Q: What does DD-PBE0 on HSE06 geometries give for Co incorporated on the Ti sublattice in anatase titanium dioxide (charge 0, spin 1/2, about C2v symmetry, nucleus: O with 1 Co at 1.88 Å and 2 Ti at 1.94 to 2.00 Å, 1.88 Å from the atom with the most spin, mean of 2 alike) (remark: a lower, rearranged state exists)?
A: The ¹⁷O A_iso is -7.48 MHz, the anisotropic ¹⁷O hyperfine coupling constant b (A∥ = a + 2b) is -6.78 MHz, the electric quadrupole interaction constant eQV_zz/h of O-17 is -5.80 MHz and the integrated spin magnetization in the atom's Voronoi volume is 0.020 electrons.

Q: What does DD-r2SCAN give for interstitial Li complexed with La incorporated on the Hf sublattice in monoclinic hafnium oxide (space group P21/c) (most stable configuration of each charge state) (remark: not checked against measurements)?
A: The (0/+1) donor level above the valence band is 1.08 eV, the dε(+1/0)/dP, referenced to the VBM is -5 meV/GPa and the pressure coefficient of the depth of the (+1/0) charge transition level below the conduction band edge is 13 meV/GPa.

Q: What does rev-vdW-DF2 give for the band of the bend of OH bonded to Si (mixed with the Si-O stretch of OH bonded to Si; one mode per cell) at the reacting site before the step La-O-H* + Hf(NMe2)4 → La-O-Hf(NMe2)3* + HNMe2 (earlier: LaCp3 binds at O-H and loses Cp as CpH, then H2O replaces the grafted group's Cp with OH, releasing CpH (twice)) on hydroxylated (101) face of α-cristobalite SiO2 with 4.9 OH nm⁻² present as single silanols (supercell cross-section 1.6 nm²) (remark: not checked against measurements; other bonds also changed, which the equation doesn't show)?
A: The IIR per cell (E ⊥ surface) is 59 km/mol.

Q: What does r²SCAN give for substitutionally C-doped InAlP2 (P-4m2, 3.12% of P sites, 6.8×10²⁰ cm⁻³) (chemically ordered alloy, periodic neutral impurities, r2SCAN lattice of the undoped host, spin-orbit coupling neglected) (remark: the same calculation in HSE06 missed its lab check)?
A: The optical effective mass m*_opt (undoped host, rigid bands, same hole concentration) is 0.661 m_e and the unscreened plasma energy of the undoped host in the rigid-band approximation at the same hole concentration is 1.19 eV.